Computed values

[HSE06 (partly with r2SCAN force constants) + T-matrix and Boltzmann transport] 3C-SiC (space group F-43m), P on C's site, charge +1, no free-carrier scattering (remark: the same calculation in r2SCAN missed its lab check on dopants that give free carriers; the defect's scattering is probably a little low; may not be converged in the phonon mesh): phononic thermal conductivity at 300 K with 1 × 10¹⁷ defects per cubic centimeter = 540 W m-1 K-1, kL (300 K, defect conc. 1e18 cm⁻³) = 534 W m-1 K-1, phonon contribution to the thermal conductivity at 300 K with 1 × 10¹⁹ defects per cm³ = 484 W m-1 K-1, κph (T = 300 K, N_def = 1 × 10²⁰ cm⁻³) = 338 W m-1 K-1, kL (300 K, defect conc. 1e21 cm⁻³) = 180 W m-1 K-1
[HSE06 (partly with r2SCAN force constants) + T-matrix and Boltzmann transport] wurtzite GaN (space group P63mc), interstitial Ni, charge +2, 2 unpaired electrons, no free-carrier scattering, 1e20 defects/cm³ (remark: the same calculation in r2SCAN missed its lab check on dopants that give free carriers; the defect's scattering is probably a little low; leaves out scattering by the defect's spin or reorientation): lattice thermal conductivity perpendicular to the c axis at 300 K = 126 W m-1 K-1, κL ∥ c at 300 K = 116 W m-1 K-1
[r2SCAN + T-matrix and Boltzmann transport] c-BP, Sb_B, neutral, 1e20 defects/cm³ (remark: this method missed its lab check; rough, as its electronic state depends on the k-points): lattice contribution to thermal conductivity at 300 K including boundary scattering with Lb = 20 nm = 25.8 W m-1 K-1, lattice contribution to thermal conductivity at 300 K including boundary scattering with Lb = 100 nm = 54.9 W m-1 K-1, lattice contribution to thermal conductivity at 300 K including boundary scattering with Lb = 1000 nm = 85.5 W m-1 K-1
[HSE06 (partly with r2SCAN force constants) + T-matrix and Boltzmann transport] 2H-AlN, P_Al, charge +2, no free-carrier scattering, 1e20 defects/cm³ (remark: the same calculation in r2SCAN missed its lab check on dopants that give free carriers; the defect's scattering is probably a little low): lattice thermal conductivity perpendicular to the c axis at 300 K = 266 W m-1 K-1, κL ∥ c at 300 K = 238 W m-1 K-1
[PBEsol (partly with r2SCAN force constants) + T-matrix and Boltzmann transport] alpha-Al2O3, Mg_Al, charge -1, no free-carrier scattering, averaged over directions (remark: the same calculation in r2SCAN missed its lab check on dopants that give free carriers; the defect's scattering is probably a little low): phononic thermal conductivity at 300 K with 1 × 10¹⁷ defects per cubic centimeter = 36.5 W m-1 K-1, kL (300 K, defect conc. 1e18 cm⁻³) = 36.4 W m-1 K-1, phonon contribution to the thermal conductivity at 300 K with 1 × 10¹⁹ defects per cm³ = 36.3 W m-1 K-1, κph (T = 300 K, N_def = 1 × 10²⁰ cm⁻³) = 35.1 W m-1 K-1, kL (300 K, defect conc. 1e21 cm⁻³) = 28.8 W m-1 K-1
[HSE06 (partly with r2SCAN force constants) + T-matrix and Boltzmann transport] monoclinic Ga2O3, Na_Ga, octahedral Ga site, charge -2, no free-carrier scattering, 1e20 defects/cm³, axes b < c < a (remark: the same calculation in r2SCAN missed its lab check on dopants that give free carriers; the defect's scattering is probably a little low): κL along a at 300 K = 11.2 W m-1 K-1, κph (∥ b, T = 300 K) = 17.4 W m-1 K-1, phonon thermal conductivity normal to the (001) plane at 300 K = 15.1 W m-1 K-1
[PBEsol (partly with r2SCAN force constants) + T-matrix and Boltzmann transport] diamond cubic Si (space group #227), F_Si, neutral, 1 unpaired electron, F relaxed off the site, like an interstitial beside a vacancy (remark: the same calculation in r2SCAN missed its lab check; leaves out scattering by the defect's spin or reorientation; rough, as its spin state depends on the k-points; rough, as an atom is too loosely held to be harmonic): phononic thermal conductivity at 300 K with 1 × 10¹⁷ defects per cubic centimeter = 129 W m-1 K-1, kL (300 K, defect conc. 1e18 cm⁻³) = 117 W m-1 K-1, phonon contribution to the thermal conductivity at 300 K with 1 × 10¹⁹ defects per cm³ = 82.9 W m-1 K-1, κph (T = 300 K, N_def = 1 × 10²⁰ cm⁻³) = 36.5 W m-1 K-1
[r2SCAN + Boltzmann transport (3- and 4-phonon and isotope scattering)] m-O2Zr, axes a < b < c (remark: not checked against measurements; the host's anharmonic force constants fit less well than usual): κL along a at 300 K = 10.6 W m-1 K-1, κph (∥ b, T = 300 K) = 12.4 W m-1 K-1, phonon thermal conductivity normal to the (001) plane at 300 K = 9.39 W m-1 K-1 [expt.: thermal conductivity = 7.1 W/(m K) (monoclinic, ceramic, 298 K)]
[r2SCAN + T-matrix and Boltzmann transport] zinc-blende AlP (space group #216), Sb_Al, charge +2, no free-carrier scattering, 1e20 defects/cm³ (remark: this method missed its lab check on dopants that give free carriers): LTC at 300 K with the defect modelled solely by its mass difference ΔM = 46.3 W m-1 K-1
[HSE06 (partly with r2SCAN force constants) + T-matrix and Boltzmann transport] bixbyite In2O3 (space group #206), As_i, charge +3, no free-carrier scattering (remark: the same calculation in r2SCAN missed its lab check on dopants that give free carriers; the defect's scattering is probably a little low; rough, as an atom is too loosely held to be harmonic): phononic thermal conductivity at 300 K with 1 × 10¹⁷ defects per cubic centimeter = 12.7 W m-1 K-1, kL (300 K, defect conc. 1e18 cm⁻³) = 12.2 W m-1 K-1, phonon contribution to the thermal conductivity at 300 K with 1 × 10¹⁹ defects per cm³ = 10.0 W m-1 K-1, κph (T = 300 K, N_def = 1 × 10²⁰ cm⁻³) = 5.21 W m-1 K-1
[PBEsol (partly with r2SCAN force constants) + T-matrix and Boltzmann transport] GaInO4Zn (space group #160), Mg_i, ordered model, charge +2, no free-carrier scattering, 1e20 defects/cm³, averaged over directions (remark: the same calculation in r2SCAN missed its lab check on dopants that give free carriers; the defect's scattering is probably a little low; the real, disordered material conducts heat much less well): lattice contribution to thermal conductivity at 300 K including boundary scattering with Lb = 20 nm = 4.33 W m-1 K-1, lattice contribution to thermal conductivity at 300 K including boundary scattering with Lb = 100 nm = 7.19 W m-1 K-1, lattice contribution to thermal conductivity at 300 K including boundary scattering with Lb = 1000 nm = 12.5 W m-1 K-1
[PBEsol (partly with r2SCAN force constants) + T-matrix and Boltzmann transport] c-AsB, H_As, neutral, H relaxed off the site, 1e20 defects/cm³ (remark: the same calculation in r2SCAN missed its lab check; from a small supercell, whose images affect the defect strongly): LTC at 300 K with the defect modelled solely by its mass difference ΔM = 210 W m-1 K-1, lattice thermal conductivity at 300 K with defect scattering from force-constant changes only = 92.9 W m-1 K-1